DFT results

[ωB97M-V//ωB97X-D3(BJ)] gaseous ReO, name: rhenium monoxide: contribution of rhenium 6s atomic orbitals to the molecular orbital holding the excess electron in the relaxed anion = 82 %, contribution of rhenium 5d atomic orbitals to the molecular orbital holding the excess electron in the relaxed anion = 11 %, added-electron orbital character not attributable to occupied free-atom shells (geometry-optimized anion) = 6 %, r_rms (added-electron orbital, anion at its optimized geometry) = 2.0 Å